{"compound": "bismuth magnesium platinum oxide Bi16Mg7PtO48", "space_group": "Fmmm, orthorhombic", "method": "r2SCANh", "density [g/cm³]": 8.13, "energy above competing phases [meV/atom]": 35}
{"compound": "terbium pentaphosphide (TbP5)", "space_group": "P2_1/m, monoclinic", "method": "the study of doping limits (r2SCAN, against HSE06's band edges)", "n-type doping limit below the conduction-band bottom [eV]": -1.15}